Calculated properties

Crystal & Symmetry & System & Functional & Result \\
\hline
In$_{2}$SSe & #187 & -1.6% biaxial strain in the (0001) plane & PBE+D3 & hole effective mass m$_{h}$* harmonically averaged over directions 0.221 m₀; ΔE vs. the undeformed cell 3.795 meV/atom; ⟨σ$_{∥}$⟩ (tension positive) -1.345 GPa \\
MoSe$_{4}$W & - & two-dimensional crystal, +2% biaxial strain in its plane & rSCAN & electron band mass 0.38 m₀ \\
CaHfMoO6 & F-43m & - & PBE0@PBE & calculated VBM–CBM gap 3.78 eV \\
PbTiTe3 & R3m & - & DFT (LDA) & mean atomic volume 28.5 Å³/atom \\